{"compound": "Fe4P6ON12", "space_group": "I-43m", "method": "r²SCAN", "size of the O NMR quadrupolar coupling C_Q [MHz]": 0.066, "highest pure quadrupole resonance frequency of oxygen [MHz]": 0.019, "V_zz(N) [×10²¹ V/m²]": -5.26, "EFG asymmetry (N)": 0.91, "size of the N NMR quadrupolar coupling C_Q [MHz]": 2.60, "highest pure quadrupole resonance frequency of nitrogen [MHz]": 2.54}
{"compound": "HgTl2SiS4", "space_group": "I-42m", "method": "r²SCAN+rVV10", "size of the S NMR quadrupolar coupling C_Q [MHz]": 14.1, "highest pure quadrupole resonance frequency of sulfur [MHz]": 8.03}